Compound	Theory	Remark	Vibrational specific heat (harmonic, T = 500 K) [J/g·K]	Vibrational specific heat (harmonic, T = 600 K) [J/g·K]
amorphous SiSe (atomic ratio Si:Se = 11:89)	r2SCAN+rVV10	a learned potential made the glass	0.331	0.334